Calculated properties

Crystal  Case  Method  Remark  Result
unmodified platinum (111)  ordered monolayer of the phosphonic acid C12H24F3O3P (R-PO(OH)2 → RPO3H* + ½ H2, R = 12,12,12-trifluorododecyl)  optB88-vdW on rev-vdW-DF2 geometries  this kind of calculation missed its lab check; at one density or more, includes a rearrangement of the surface  grafting density σ with minimum energy per molecule (σ = 3.75, 4.28 or 5) 3.75 molecules/nm²
unmodified aluminum (111)  ordered monolayer of the thiol C11H24S (R-SH → RS* + ½ H2, R = undecyl)  BEEF-vdW on rev-vdW-DF2 geometries  this kind of calculation missed its lab check  grafting density σ with minimum energy per molecule (σ = 3.63, 4.15 or 4.84) 3.63 molecules/nm²
bare NiAl(110)  ordered monolayer of the thiol C2H6S (R-SH → RS* + ½ H2, R = ethyl)  BEEF-vdW on rev-vdW-DF2 geometries  this kind of calculation missed its lab check  preferred areal density based on per-molecule energy (3.46 versus 4.33) 3.46 molecules/nm²
unmodified cobalt (0001)  ordered monolayer of the alcohol C10H5F17O (R-OH → RO* + ½ H2, R = 1H,1H,2H,2H-perfluorodecyl)  optB88-vdW on rev-vdW-DF2 geometries  this kind of calculation missed its lab check  grafting density σ with minimum energy per molecule (σ = 2.72, 3.17 or 3.81) 3.17 molecules/nm²
bare Ti(0001)  ordered monolayer of the amine C6H7N (R-NH2 → RNH2*, R = phenyl)  r2SCAN+rVV10 on rev-vdW-DF2 geometries  this kind of calculation missed its lab check; r2SCAN+rVV10's magnetism here may be an artefact; at one density or more, not every molecule is bonded to the surface; at one density or more, a ring has leant over, and binds through its carbons; at one density or more, without spin, though the layer may be magnetic  grafting density σ with minimum energy per molecule (σ = 3.37, 3.85 or 4.49) 3.37 molecules/nm²
bare Ru(0001)  ordered monolayer of the sulfonic acid C6H6O3S (R-SO3H → RSO3* + ½ H2, R = phenyl)  r2SCAN+rVV10 on rev-vdW-DF2 geometries  this kind of calculation missed its lab check  grafting density σ with minimum energy per molecule (σ = 3.17, 3.97 or 4.54) 4.54 molecules/nm²
unmodified iridium (111)  ordered monolayer of the phosphonic acid C11H25O3P (R-PO(OH)2 → RPO3H* + ½ H2, R = undecyl)  r2SCAN+rVV10 on rev-vdW-DF2 geometries  this kind of calculation missed its lab check  grafting density σ with minimum energy per molecule (σ = 3.93, 4.49 or 5.24) 4.49 molecules/nm²
unmodified nickel (111)  ordered monolayer of the amine C8H19N (R-NH2 → RNH2*, R = octyl)  rev-vdW-DF2  this kind of calculation missed its lab check; at one density or more, not every molecule is bonded to the surface  grafting density σ with minimum energy per molecule (σ = 3.85, 4.81 or 5.5) 3.85 molecules/nm²